Formula, Method, Ti-O distance to the leaving ligand in the reactant [Å], Total Wiberg-Mayer bond order to the leaving ligand, Relaxed force constant of the bond that breaks [N/m], Bader charge on the leaving ligand in the reactant [e], Electronic dissociation energy to unrelaxed fragments [kJ/mol]
gas-phase reaction TiCl3(OiPr) → TiCl3 + OiPr, PBE0-D3(BJ), 1.715, 1.25, 495, -0.42, 431
gas-phase reaction TiCl3(OPh) → TiCl3 + OPh, PBE0-D3(BJ), 1.736, 1.13, 472, -0.46, 368
gas-phase reaction TiF4(OH2) → TiF4 + H2O, PBE0-D3(BJ), 2.295, 0.21, 49, 0.06, 77
gas-phase reaction Ti(NMe2)3(OPh) → Ti(NMe2)3 + OPh, PBE0-D3(BJ), 1.852, 0.76, 272, -0.68, 432
gas-phase reaction Ti(NMe2)2(OiPr)2 → Ti(NMe2)2(OiPr) + OiPr, PBE0-D3(BJ), 1.805, 0.93, 317, -0.60, 469
gas-phase reaction Ti(OMe)3(OtBu) → Ti(OMe)3 + OtBu, PBE0-D3(BJ), 1.790, 0.98, 355, -0.56, 456
gas-phase reaction TiCl3(OSiMe3) → TiCl3 + OSiMe3, PBE0-D3(BJ), 1.724, 1.22, 488, -0.44, 491
the gas-phase reaction TiCp(OEt)3 → TiCp(OEt)2 + OEt, PBE0-D3(BJ), 1.808, 0.97, 315, -0.58, 399
gas-phase reaction Ti(NEtMe)(OMe)3 → Ti(NEtMe)(OMe)2 + OMe, PBE0-D3(BJ), 1.802, 0.93, 343, -0.60, 450
gas-phase reaction TiCl3(OCH2CF3) → TiCl3 + OCH2CF3, PBE0-D3(BJ), 1.738, 1.12, 441, -0.50, 413
gas-phase reaction Ti(OMe)4(OH2) → Ti(OMe)4 + H2O, PBE0-D3(BJ), 2.386, 0.17, 28, 0.03, 61
gas-phase reaction TiCp2(OH)2 → TiCp2(OH) + OH, PBE0-D3(BJ), 1.876, 0.90, 256, -0.62, 384
the gas-phase reaction Ti(C5Me5)(OEt)3 → Ti(C5Me5)(OEt)2 + OEt, PBE0-D3(BJ), 1.843, 0.87, 294, -0.60, 420